Simulation summary

Crystal & Symmetry & System & Functional & Remark & Density of states within about 0.4 eV of the Fermi energy [states/eV per atom] \\
\hline
AuPdRhZr & Pmmm, No. 47 & Co-on-Pd substitution, substitution level 1/8 & DFT-HSE06 & - & 0.069 \\
Y3LaPo4 & Pm-3m, No. 221 & Bi-on-Po substitution (next to 2 La and 4 Y), substitution level 1/16 & BEEF-vdW & - & 0.796 \\
Mo3Se3I & R-3 & neutral Mo vacancy, 28-atom cell & HISS & doubtful: the average over energy may be far from the value at the Fermi level itself, and can even change the other way & 0.160 \\
HfTaNb & P3m1 & Ti substituting for Nb, 1 in 9 & DFT-r2SCAN & - & 1.185 \\
GaAg2Ca3 & P4/mmm, No. 123 & - & DFT-HSE06 & - & 0.481 \\
IrAl3 & P63/mmc & Sn substituting for Ir, 5.56% Sn & DFT-HSE06 & doubtful: the cell isn't fully relaxed & 0.167 \\
Nb3C2 & R-3c, No. 167 & neutral vacant Nb site, 40-atom simulation cell & DFT-HSE06 & - & 0.323 \\
AlY2MgN & P4/mmm, No. 123 & neutral Mg antisite on the Al site, 40-atom simulation cell & DFT-HSE06 & - & 0.178 \\
Sn3Ta2SSe9 & P1, No. 1 & neutral vacant Se site (site 9 of 9), 30-atom simulation cell & rVV10 & doubtful: the average over energy may be far from the value at the Fermi level itself, and can even change the other way & 0.179 \\
PbPd2La2 & P4/mbm, No. 127 & - & DFT-HSE06 & - & 0.472 \\
Y4Sb3Te & Cmmm, No. 65 & - & SG4 & - & 0.279 \\
ZrTi4N2 & R-3m & - & DFT (LDA) & - & 0.929 \\